Computed values

compound  case  functional  remark  result
monoclinic HfO₂(1̄11) hydroxylated to 2.3 bridged and 2.3 terminal OH groups/nm²  Br atom (in Br3Hf; bonded to Hf) of reacted HfBr4 (split into Br3Hf (on Hf and O) and Br (on Hf)), at a coverage of 0.76/nm²  r2SCAN ΔSCF on r2SCAN+rVV10 geometries  its lab check passed, but had no case like this; other products may be lower  Br 3d5/2 BE (vs. E_vac of the adsorbate-free surface, one-point calibration to experiment) 74.01 eV
Mo(110)-(2×1) with 0.5 ML of O in threefold hollow sites  Br atom (bonded to Hf) of intact adsorbed HfBr4, at a coverage of 0.89/nm²  r2SCAN ΔSCF on r2SCAN+rVV10 geometries  its lab check passed, but had no case like this; partly dissociated, with a bond stretched by over 18%  E_B(Br 3d5/2) (E_F = 0, calibrated to one experimental line) 68.99 eV